Simulation summary

| formula | symmetry | system | method | remark | formation energy E_f [eV] |
|---|---|---|---|---|---|
| ScSeCl | - | neutral vacancy on the Se sublattice in a sheet, pure-element reservoirs, 36-atom supercell | r2SCAN+D3(BJ)-ATM | doubtful: it includes the strain energy of another functional's geometry | 4.31 |
| MoRh7 | Fm-3m | neutral Mo-on-Rh antisite (next to 2 Mo and 10 Rh), 32-atom cell, Rh-rich | r2SCAN+D3(BJ)-ATM | - | 0.41 |
| Mg2Cd3S3Te2 | Cm | neutral vacancy on the Te sublattice (next to 1 Cd and 3 Mg), pure-element reservoirs, 30-atom supercell | r2SCAN+SOC | doubtful: it includes the strain energy of another functional's geometry | 3.30 |
| NiSn2 | Fm-3m | neutral Sn vacancy, 24-atom cell, Ni-rich | PET-OMat-S (machine-learned potential) | - | 0.40 |
| Sn3Ge3Se5Te | P1 | neutral Sn-on-Ge antisite (next to 6 Se), 36-atom cell, from the pure elements | DFT-r2SCAN | - | -0.51 |
| Rh3CuAl4 | Pmmm | neutral antisite Al on the Rh sublattice (site 1 of 2), pure-element reservoirs, 32-atom supercell | DFT-r2SCAN | - | 2.51 |
| Ga3BN2P2 | P3m1 | neutral N vacancy (next to 4 Ga), 32-atom cell, from the pure elements | r2SCAN+D4 | - | 2.64 |
| CaZrN2 | R-3m | neutral vacancy on the N sublattice, pure-element reservoirs, 28-atom supercell | DFT (LDA) | doubtful: it includes the strain energy of another functional's geometry | 4.25 |